DFT results

We ran DFT (LDA) on Sr2Ca2SbBiO (space group I4mm) (remark: doubtful) and found that its relative permittivity ε_r (electronic contribution, averaged over directions) is 11.20 and its long-wavelength index of refraction (isotropic average) is 3.347.
When HfSi2C3 (space group Imm2) is calculated with HLE16 (remark: doubtful), the relative permittivity ε_r (electronic contribution, averaged over directions) is 9.055 and the long-wavelength index of refraction (isotropic average) is 3.009.
We ran DFT-PBEsol on Mg4SnGeO8 (space group F-43m) and found that its relative permittivity ε_r (electronic contribution, averaged over directions) is 3.593, its long-wavelength index of refraction (isotropic average) is 1.895 and its optical birefringence (extraordinary minus ordinary) is 0.000.
When Ca2MgPAs (space group Cmc21) is calculated with DFT-PBEsol, the relative permittivity ε_r (electronic contribution, averaged over directions) is 8.786 and the long-wavelength index of refraction (isotropic average) is 2.964.